Computed values

Q: What does PBEsol give for Fe1 Pt4 Rh5 (P4/mmm) (remark: not the ground state)?
A: The magnetic moment is 0.22 μB per atom.